trigonal KMgRhCl6 (space group P312) was studied in r²SCAN+rVV10 shifted to the HSE06 gap, where its refractive index n (λ → ∞) equals 1.81, its high-frequency relative permittivity equals 3.27, its n at 589 nm equals 1.86, its Δn(λ → ∞) equals 0.038, its birefringence at 589 nm equals 0.049 and its Abbe value equals 21.
monoclinic AgGa2O2(AsO4) (space group C2/c) was studied in r²SCAN shifted to the HSE06 gap, where its refractive index n (λ → ∞) equals 1.79, its high-frequency relative permittivity equals 3.20, its n at 589 nm equals 1.82, its Δn(λ → ∞) equals 0.032, its birefringence at 589 nm equals 0.031 and its Abbe value equals 38.
Within r²SCAN shifted to the HSE06 gap, orthorhombic Sr2CmO4 (space group Pbam) is found to have a refractive index n (λ → ∞) of 2.10, a high-frequency relative permittivity of 4.40, a n at 589 nm of 2.36, a Δn(λ → ∞) of 0.227, a birefringence at 589 nm of 0.443 and a threshold energy for direct absorption of 1 per micrometer of 1.93 eV.
monoclinic K4Ti2(O2)2F8·H2O (space group C2/c) was studied in r²SCAN shifted to the HSE06 gap, where its refractive index n (λ → ∞) equals 1.53, its high-frequency relative permittivity equals 2.35, its n at 589 nm equals 1.55, its Δn(λ → ∞) equals 0.088, its birefringence at 589 nm equals 0.102 and its Abbe value equals 43.
Sr2ZnSnSe5 (space group Cmc21) was studied in r²SCAN+rVV10 shifted to the HSE06 gap, where its refractive index n (λ → ∞) equals 2.82, its high-frequency relative permittivity equals 7.94, its n at 589 nm equals 3.04, its Δn(λ → ∞) equals 0.172, its birefringence at 589 nm equals 0.204 and its threshold energy for direct absorption of 1 per micrometer equals 0.70 eV.
Within r²SCAN+rVV10 shifted to the HSE06 gap, monoclinic Tl3PmDy2Se6 (space group C2/m) is found to have a refractive index n (λ → ∞) of 2.74, a high-frequency relative permittivity of 7.52, a n at 589 nm of 3.00, a Δn(λ → ∞) of 0.078, a birefringence at 589 nm of 0.101 and a threshold energy for direct absorption of 1 per micrometer of 2.77 eV.
Within r²SCAN+rVV10 shifted to the HSE06 gap, monoclinic ThI2Br2 (space group C2/m) is found to have a refractive index n (λ → ∞) of 2.08, a high-frequency relative permittivity of 4.32, a n at 589 nm of 2.16, a Δn(λ → ∞) of 0.151, a birefringence at 589 nm of 0.189 and an Abbe value of 17.
Within r²SCAN+U shifted to the HSE06 gap, orthorhombic FeZrF6 (space group Immm) is found to have a refractive index n (λ → ∞) of 1.46, a high-frequency relative permittivity of 2.13, a n at 589 nm of 1.47, a Δn(λ → ∞) of 0.013, a birefringence at 589 nm of 0.016 and an Abbe value of 44.
Within r²SCAN+rVV10 shifted to the HSE06 gap, orthorhombic Cs2TiTeS2 (space group Cmcm) is found to have a refractive index n (λ → ∞) of 2.38, a high-frequency relative permittivity of 5.65, a n at 589 nm of 2.88, a Δn(λ → ∞) of 0.272, a birefringence at 589 nm of 0.882 and a threshold energy for direct absorption of 1 per micrometer of 2.19 eV.
Within r²SCAN shifted to the HSE06 gap, cubic Ra2LuPaO6 (space group Fm-3m) is found to have a refractive index n (λ → ∞) of 1.95, a high-frequency relative permittivity of 3.81, a n at 589 nm of 1.98, an Abbe value of 49, a threshold energy for direct absorption of 1 per micrometer of 6.07 eV and a computed absorption edge offset above E_g of 0.70 eV.
Within r²SCAN shifted to the HSE06 gap, cubic K4AgZn3F12 (space group Im-3m) is found to have a refractive index n (λ → ∞) of 1.64, a high-frequency relative permittivity of 2.68, a n at 589 nm of 1.99, a threshold energy for direct absorption of 1 per micrometer of 2.00 eV, a computed absorption edge offset above E_g of 0.11 eV and a threshold energy for direct absorption of 10 per micrometer of 2.52 eV.
trigonal CsNaPtBr6 (space group P312) was studied in r²SCAN+rVV10 shifted to the HSE06 gap, where its refractive index n (λ → ∞) equals 1.90, its high-frequency relative permittivity equals 3.62, its n at 589 nm equals 2.02, its Δn(λ → ∞) equals 0.004, its birefringence at 589 nm equals 0.013 and its Abbe value equals 8.2.
Within r²SCAN+rVV10 shifted to the HSE06 gap, hexagonal La3AuSnSe7 (space group P6_3) is found to have a refractive index n (λ → ∞) of 2.85, a high-frequency relative permittivity of 8.13, a n at 589 nm of 3.18, a Δn(λ → ∞) of 0.078, a birefringence at 589 nm of 0.091 and a threshold energy for direct absorption of 1 per micrometer of 2.48 eV.
monoclinic ordered GeSe1.5S0.5 (space group Cm) was studied in r²SCAN+rVV10 shifted to the HSE06 gap, where its refractive index n (λ → ∞) equals 2.39, its high-frequency relative permittivity equals 5.72, its n at 589 nm equals 2.55, its Δn(λ → ∞) equals 0.346, its birefringence at 589 nm equals 0.387 and its threshold energy for direct absorption of 1 per micrometer equals 2.80 eV.
Within r²SCAN+rVV10 shifted to the HSE06 gap, Ac2ONBr (space group I-4m2) is found to have a refractive index n (λ → ∞) of 2.22, a high-frequency relative permittivity of 4.92, a n at 589 nm of 2.33, a Δn(λ → ∞) of 0.063, a birefringence at 589 nm of 0.093 and a threshold energy for direct absorption of 1 per micrometer of 2.68 eV.
Nd(HSeO3)(SeO3)·2H2O (space group P212121) was studied in r²SCAN+rVV10 shifted to the HSE06 gap, where its refractive index n (λ → ∞) equals 1.72, its high-frequency relative permittivity equals 2.97, its n at 589 nm equals 1.75, its Δn(λ → ∞) equals 0.039, its birefringence at 589 nm equals 0.042 and its Abbe value equals 45.